The reaction O-H* + HfCp(OMe)3 → O-Hf(C5H5)(OMe)2* + MeOH (HfCp(OMe)3 = (cyclopentadienyl)trimethoxohafnium) on methylated amorphous SiO2 (a model of SiOCH), with 2.8 Si-CH3 and 1.4 OH per nm² (1.45 nm² cell, gas at 10 Pa) was studied in transition-state theory on ωB97M-V//r2SCAN+rVV10 (remark: not checked against measurements; one patch of a glass that a learned potential made; the slab may have a lower form), where its Ea for desorption of the gaseous product (Arrhenius, 250 °C) equals 0.49 eV and its log10 of the first-order rate constant for desorption of the gaseous product in s⁻¹ at 250 °C equals 12.2.
The reaction C6H5S* + H2O → PhSH + OH* at a full inhibitor layer of benzenethiol (bound by PhSH + OH* → C6H5S* + H2O; 4.2 per nm²) on amorphous HfO₂ surface with an OH density of 6.7 nm⁻² (A = 1.19 nm², P = 10 Pa) was studied in transition-state theory on HSE06-D3(BJ)//r2SCAN+rVV10 (remark: r2SCAN+rVV10 missed its lab check on layers' densities and losses; one patch of a glass that a learned potential made; with estimated vibrations), where its Ea for desorption of the gaseous product (Arrhenius, 250 °C) equals 0.83 eV and its log10 of the first-order rate constant for desorption of the gaseous product in s⁻¹ at 250 °C equals 8.9.